First-principles data

Crystal & Space group & System & Functional & Adsorption energy of O by RPBE [eV] \\
\hline
tetragonal LiYSb$_{2}$ & P4/nmm, No. 129 & (102) surface plane & RPBE & -0.84 \\